Calculated properties

| Formula | System | Theory | Remark | Result |
|---|---|---|---|---|
| densified non-crystalline SiO2 | reaction Si-O + H2O → Si-OH + H-O of one molecule with one Si-O bond, on average for 3 bonds taken as representative | rev-vdW-DF2 on r2SCAN+rVV10 geometries | the same calculation in r2SCAN+rVV10 missed its lab check on reaction energies; the glass is a bond-switching model; at some sites the attacked bond doesn't fully break | reaction energy relative to the gas-phase molecule and the pristine glass (negative = exothermic) 0.90 eV |
| HCOO(ads) → CO2(ads) + H(ads) on the Mo(110) surface | - | optB88-vdW//rev-vdW-DF2 | not checked against measurements | energy of reaction with all species adsorbed separately -0.09 eV |
| elementary step H2* → 2H* on Ru(0001) in the presence of 9.8 CO* per nm² | lateral cell area: 1.02 nm² | optB88-vdW//rev-vdW-DF2 | not checked against measurements | energy of reaction with all species adsorbed separately -0.60 eV |
| splitting of CHCHCHCO* into co-products CHCHCH* and CO* on the (211) face of rhodium | - | rev-vdW-DF2 | not checked against measurements | energy of reaction with all species adsorbed separately -0.77 eV |
| amorphous Si3N4 film surface with NH2 and NH site densities of 4.3 and 4.3 nm⁻², respectively | reaction [C6H5S]* + HfCl4 → Cl* + [C6H5S]HfCl3 at a full inhibitor layer of benzenethiol (bound by PhSH + NH2* → C6H5S* + NH3; 3.4 per nm²), less one molecule per cell,, slab cell with a surface area of 1.16 nm² | r2SCAN+rVV10 | not checked against measurements; its edge-sharing tetrahedra may be unusually reactive; one patch of a glass that a learned potential made; the slab has a lower form | ΔE, separated reactants → adsorbed products -0.84 eV; overall energy change of reaction from isolated reactants to isolated products 0.57 eV |
| cleavage of chlorine from surface-bound SiH2Cl2, with SiH2Cl and Cl both staying adsorbed, on C54-TiSi2(111) terminated by silicon | - | r2SCAN+rVV10//rev-vdW-DF2 | not checked against measurements | energy of reaction with all species adsorbed separately -0.25 eV |
| amorphous Al2O3 with 7.2 OH per 100 Å² of surface | reaction SiH3Me → SiH2Me* + H* (SiH3Me = methylsilane), slab cell with a surface area of 1.11 nm² | HSE06-D3(BJ)//r2SCAN+rVV10 | not checked against measurements; one patch of a glass that a learned potential made; the slab has a lower form | ΔE, separated reactants → adsorbed products 0.28 eV |
| the reaction SiHBr2* → SiBr2* + H* on Si-terminated tetragonal MoSi2(112) | - | optB88-vdW//rev-vdW-DF2 | not checked against measurements | energy of reaction with all species adsorbed separately -0.22 eV |
| splitting of CH3N(CH2)CH3* into N(CH3)2* and CH2* on Al-terminated γ-TiAl(110) | - | rev-vdW-DF2 | not checked against measurements | energy of reaction with all species adsorbed separately -0.75 eV |
| elementary step W(C2H4)* + * → W* + C2H4* on W(110) | - | rev-vdW-DF2 | this method puts whole depositions too far uphill | energy of reaction with all species adsorbed separately -0.11 eV |
| the reaction CH2CHC* + O* → CH2CC* + OH* on Ir(211) | - | RPBE//rev-vdW-DF2 | not checked against measurements | energy of reaction with all species adsorbed separately -0.10 eV |
| bare Cu(111) | reaction [C4H9O3P]H* + RuCp2 → [C4H9O3P]Ru(C5H5)* + CpH (RuCp2 = bis(cyclopentadienyl)ruthenium) at a full inhibitor layer of butylphosphonic acid (bound by BuPO3H2 → PC4H10O3* + ½ H2; 5.4 per nm²), less one molecule per cell,, 1.48 nm² cell | optB88-vdW//r2SCAN+rVV10 | not checked against measurements; the reference layer relaxed to a lower form | ΔE, separated reactants → adsorbed products 1.74 eV; overall energy change of reaction from isolated reactants to isolated products 3.23 eV |
| bare TiN(100) | reaction thiophene → C4H4S* (with its ring open), 1.16 nm² cell | r2SCAN+rVV10 | not checked against measurements | ΔE, separated reactants → adsorbed products -0.92 eV |
| SiI3N(CH3)2_ads → SiI2N(CH3)2_ads + I_ads on silicon-terminated TaSi2(10-12) | - | RPBE//rev-vdW-DF2 | not checked against measurements; the surface itself rearranges | energy of reaction with all species adsorbed separately -1.39 eV |
| AlHI* → AlI* + H* on Al/Ni-terminated NiAl(110) | - | RPBE//rev-vdW-DF2 | this method puts whole depositions too far uphill | energy of reaction with all species adsorbed separately -0.15 eV |
| monoclinic ZrO2(-111), hydroxylated (4.5 bridging OH per nm²) | reaction Mo(NMe2)4 → Mo(NMe2)3* + NMe2* (with further changes of bonds; Mo(NMe2)4 = tetrakis(dimethylamido)molybdenum), slab cell with a surface area of 1.33 nm² | HSE06-D3(BJ)//r2SCAN+rVV10 | not checked against measurements; other bonds change too | ΔE, separated reactants → adsorbed products -3.25 eV |
| amorphous HfO2 with 6.7 OH per nm² | reaction O-H* + HfCl4 → O-HfCl3* + HCl at a full inhibitor layer of butylamine (bound by BuNH2 + OH* → C4H10N* + H2O; 4.2 per nm²), less one molecule per cell,, 1.19 nm² cell | r2SCAN+rVV10 | not checked against measurements; one patch of a glass that a learned potential made | ΔE, separated reactants → adsorbed products -0.99 eV |